Simulation summary

formula  symmetry  functional  net magnetic moment [μB/atom]
HgBrCl  P212121  r2SCAN+rVV10  0.00